Calculated properties

Formula  Functional  Energy from the start [eV]
Si: the Si(001) surface with 1 C, 1 Ge and 1 H added, structure ce3a70  r2SCAN  -0.40
SiC: 4H-SiC with 3 C removed, structure 090b35  Ours   (PBEsol)  -0.29
HfO2: monoclinic HfO2 with 1 O and 4 H added, in charge state +2, structure e87538  Ours   (PBEsol)  -0.45
SiO2: α-quartz with 1 B, 1 Na and 1 H added, and 1 O removed, in charge state +2, structure b605af  Ours   (PBEsol)  0.90
MoS2: monolayer MoS2 with 1 Cl and 1 H added, and 1 S removed, structure 8ea67e  r2SCAN  -1.74
MoSe2: monolayer MoSe2 with 1 F, 1 Mo and 1 O added, and 1 Se removed, structure 62b1e6  Ours   (PBEsol)  -5.34
CdTe: CdTe with 1 In and 1 P added, and 1 Cd and 2 Te removed, in charge state −2, structure 01c568  r2SCAN  0.02
GaAs: GaAs with 2 N and 1 O added, and 1 As removed, in charge state +1, structure daaf36  r2SCAN  -1.80